Calculations on MnFe₂Si (Fm3̄m) with DFT (PBE) yield a density of states within about 0.2 eV of the Fermi level of 1.000 states/eV per atom, a mean Fermi velocity of 1.338 10⁵ m/s, a spin polarisation near the Fermi level of 98.50 % and a largest spin moment on one atom of 2.424 μB.
With DFT-LDA, we obtain for Si₂GeSn (P4̄m2) (+2.4% biaxial strain in the (001) plane) a lattice constant a of 4.144 Å, a lattice constant c of 5.630 Å, a density of 4.250 g/cm³, a mean distance to the nearest neighbour of 2.477 Å, a shortest distance from Sn to its first shell of neighbours of 2.565 Å and a longest distance from Sn to its first shell of neighbours of 2.565 Å.
With r2SCAN meta-GGA, we obtain for Y₃Ti₃Al₂C₂ (P4mm) (+4.5% biaxial strain in the (100) plane) a calculated band gap of 0.00 eV.
With vdW-DF-C09, we obtain for Pb₂NbSnSe₆ (P4/mmm) (remark: doubtful: it includes the strain energy of another functional's geometry) a formation energy of -0.23 eV/atom.
Calculations on a sheet of SnSSe with DFT-LDA yield a calculated band gap of 0.87 eV.
With PBE+D3(BJ), we obtain for V₂WMoS₈ (P6̄m2) (-3% biaxial strain in the (0001) plane, other dimensions held) a density of states within about 0.4 eV of the Fermi level of 0.352 states/eV per atom, a spin polarisation near the Fermi level of -8.60 %, a largest spin moment on one atom of 0.449 μB, an energy relative to the unstrained cell of 27.12 meV/atom and a mean in-plane stress, positive in tension of -8.799 GPa.
With PBE+U, we obtain for Rb₂V₂O₃F₂ (C2/m) a magnetic moment of 0.00 μB/atom.
Calculations on MgZnO2 (I-42d) (+1% biaxial strain in the (100) plane, other dimensions held) with HSE06@PBE yield a calculated band gap of 3.72 eV. In the lab, Mg0.5Zn0.5O (alloy) shows a band gap of 4.5 eV (film).